According to PBEsol on HSE06 geometries, interstitial scandium (Scᵢ) in diamond cubic silicon [Fd3̄m] (charge +2, spin 1/2, about C3v symmetry, nucleus: Si with 4 Si at 2.35 Å, 5.97 Å from the atom with the most spin, mean of 3 alike) has a net spin on the atom (in its Voronoi cell) of 0.007 electrons.